compound  space group  method  mean atomic volume [A^3/atom]
Pd2Sr3BaO4F4  P4mm, No. 99  r2SCAN  15.5
CrB2O6  Ibam, No. 72  r2SCAN  10.6